DFT results

With SevenNet-0 (machine-learned potential), we obtain for a (110) slab of Sc8C2O [C2/m] (16.8 Å thick) a surface energy of 1.3 J/m2.
With EV93, we obtain for Cd3Zn3S4Se2 [C2] an electron effective mass m* of 0.18 m_0.
Calculations on the point defect Co(Ca) in CaV2O5 [P21/m] (1 of 4 replaced) with PBEsol (remark: doubtful: it relaxed to a cell whose proportions differ from the given one's by over 8%) yield a total spin magnetic moment of the cell of 2.602 μB and a largest single-site spin moment (m_max) of 1.701 μB.
With HSE06, we obtain for Cd substituting for Ga (6-fold site) in Ga2GeO5 [Pnnm] (1 in 8) (remark: doubtful: it includes the strain energy of another functional's geometry) a substitution energy of 4.7 eV.
With LDA, we obtain for the point defect Ag(Ir) (11-fold site) in Sc2Hf2Ir3 [R-3m] (1 of 21 replaced) a N(E) within ~0.4 eV of EF of 0.449 states/eV per atom.
Calculations on the (100) surface of AuAsO3 [C2/m] (7.3 Å film) with HSE06 yield a calculated minimum direct band gap of 1.143 eV.
With PBEsol, we obtain for the point defect Lu(Sc) in ScAgZrSe4 [Imma] (1 of 4 replaced) a substitution energy of -0.2 eV.
Calculations on Al3InN4 [Pm-3m] with SevenNet-0 (machine-learned potential) yield a Hill shear modulus of 97.34 GPa, an E_VRH of 250.3 GPa, an E_mix (ref. InN and AlN, both Fm-3m) of 303.0 meV atom⁻¹, a VRH Poisson's ratio of 0.285, a polycrystalline longitudinal sound velocity of 7.848 km s⁻¹ and a S-wave velocity of the polycrystalline material of 4.301 km s⁻¹.
With PBEsol, we obtain for the point defect Pt(Rh) in Hf3Rh2In3 [P-62m] (1 of 6 replaced) (remark: doubtful) a N(E) within ~0.4 eV of EF of 0.479 states/eV per atom.
Calculations on the neutral point defect O(i) in Pt5In2 [Cccm] (supercell size: 28 atoms) with PBEsol yield a N(E) within ~0.4 eV of EF of 0.531 states/eV per atom.
Calculations on a (110) slab of TaCo2Ga [Fm-3m] (4.2 Å thick) with PBEsol yield a magnetic moment per atom of 0.0 μB per atom.
Calculations on a neutral Hf vacancy (site 2 of 2) in HfMo2CrN4 [Pm] (32-atom cell, from the pure elements) with PBEsol yield a formation enthalpy of 2.5 eV.
With PET-OMat-S (machine-learned potential), we obtain for In substituting for Mg in bridgmanite (MgSiO3) [Pnma] (1 in 8) a substitution energy of 5.0 eV.
With PBEsol, we obtain for the neutral point defect La(Zr) in LaZr2Ir2 [I4/mmm] (supercell size: 25 atoms) a N(E) within ~0.4 eV of EF of 0.753 states/eV per atom.
Calculations on La2Y4Sn3O2 [I4/mmm] with r²SCAN+rVV10 yield a N(E) within ~0.4 eV of EF of 0.519 states/eV per atom.
Calculations on the point defect Si(As) in CeNiAs [P-6m2] (1 of 8 replaced) with HSE06 yield a N(E) within ~0.4 eV of EF of 0.274 states/eV per atom, a spin polarization P close to the Fermi level of 12.36 %, a total spin magnetic moment of the cell of 7.992 μB and a largest single-site spin moment (m_max) of 0.981 μB.
With PET-OMat-S (machine-learned potential), we obtain for Ni8Cu [I4/mmm] a lowest ω_opt(Γ) (< 0 if imaginary) of 172.5 cm-1.
Calculations on Sc2PdSi2 [P4/mbm] with LDA yield a N(E) within ~0.2 eV of EF of 0.593 states/eV per atom.
Calculations on Sc4Ni2ZnGa [R-3m] with PBEsol yield a volume of 17 Å3/atom.
Calculations on the neutral point defect V(Lu) in LuIr3B2 [P6/mmm] (36-atom cell, μi = μi(pure element)) with HSE06 (remark: doubtful: it includes the strain energy of another functional's geometry) yield a formation enthalpy of 4.3 eV.
With r²SCAN, we obtain for TaAuAg [P4/nmm] a N(E) within ~0.2 eV of EF of 0.339 states/eV per atom.
With r²SCAN, we obtain for the point defect Re(Li) (site 1 of 2) in Föppl-structure lithium peroxide (1 of 16 replaced) (remark: doubtful: two programs disagree under PBEsol) a substitution energy of -3.6 eV.
With B3LYP, we obtain for the neutral point defect S(Se) (site 2 of 5) in ordered MoS0.5Se1.25Te0.25 [P3m1] (supercell size: 36 atoms) a calculated widest band gap in the vicinity of the Fermi level of 0.849 eV and a calculated occupied-unoccupied gap of 0.849 eV.
Calculations on the point defect Zr(Ti) (14-fold site) in Ti3MnRh2 [P4/mmm] (1 of 12 replaced) with HSE06 yield a substitution energy of 0.5 eV.